Computed values

According to RPBE on rescaled r2SCAN geometries, cleavage through a sheet of Ru on Pt sites in the (111) plane of cubic Pt [Fm3̄m, cubic] (3.72 Ru atoms/nm² (1 per 4 primitive surface cells), charge-neutral supercell, cleaved between atomic layers 2.27 Å apart) (remark: not checked against measurements) has a change in the work of rigid separation from the pure host value, per ruthenium atom of 0.61 eV, a maximum traction under rigid separation (estimated at the r2SCAN peak-traction opening) of 25.9 GPa and a relative change in maximum cleavage stress with respect to the pristine crystal, estimated at the separation where the r²SCAN traction peaks of 10.4 %.

According to transition-state theory on rev-vdW-DF2//r2SCAN+rVV10, the reaction O-H* + HfCp2Cl2 → O-Hf(C5H5)2Cl* + HCl (HfCp2Cl2 = dichlorobis(cyclopentadienyl)hafnium) at a full inhibitor layer of (dimethylamino)trimethylsilane (bound by SiMe3(NMe2) + H* → SiC3H9* + C2H7N; 2.5 per nm²) on amorphous HfO₂ surface with an OH density of 6.7 nm⁻² (surface cell area 1.19 nm², p = 10 Pa) (remark: not checked against measurements; one patch of a glass that a learned potential made; with estimated vibrations) has a log₁₀ of the net reaction rate per surface site (s⁻¹) at 150 °C, side reactions ignored of -19.3, a log₁₀ of the net reaction rate per surface site (s⁻¹) at 250 °C, side reactions ignored of -15.4 and a log₁₀ of the net reaction rate per surface site (s⁻¹) at 350 °C, side reactions ignored of -12.7.